First-principles data

compound & symmetry & method & result \\
\hline
Cd4Te3Se & R3m & r²SCAN+rVV10 & u$_{rms}$,∥c(Cd, 298 K) 0.167 Å; rms vibrational amplitude of cadmium in a direction perpendicular to c at 298 K 0.162 Å; u$_{rms}$,∥c(Te, 298 K) 0.146 Å; rms vibrational amplitude of tellurium in a direction perpendicular to c at 298 K 0.146 Å; u$_{rms}$,∥c(Se, 298 K) 0.145 Å; rms vibrational amplitude of selenium in a direction perpendicular to c at 298 K 0.129 Å \\
NaC$_{2}$O$_{3}$N$_{2}$H$_{3}$ & No. 11 & r²SCAN & root-mean-square displacement of sodium atoms along a at 298 K 0.138 Å; b-axis RMS displacement of Na at 298 K 0.139 Å; u$_{rms}$,∥c(Na, 298 K) 0.140 Å; root-mean-square displacement of carbon atoms along a at 298 K 0.118 Å; b-axis RMS displacement of C at 298 K 0.171 Å; u$_{rms}$,∥c(C, 298 K) 0.097 Å \\
Cu$_{2}$CdSiSe$_{3}$S & No. 8 & r²SCAN & root-mean-square displacement of copper atoms along a at 298 K 0.135 Å; b-axis RMS displacement of Cu at 298 K 0.130 Å; u$_{rms}$,∥c(Cu, 298 K) 0.135 Å; root-mean-square displacement of cadmium atoms along a at 298 K 0.123 Å; b-axis RMS displacement of Cd at 298 K 0.121 Å; u$_{rms}$,∥c(Cd, 298 K) 0.134 Å \\
BiO(IO$_{3}$) & No. 29 & r²SCAN+rVV10 & root-mean-square displacement of oxygen atoms along a at 298 K 0.115 Å; b-axis RMS displacement of O at 298 K 0.109 Å; u$_{rms}$,∥c(O, 298 K) 0.110 Å \\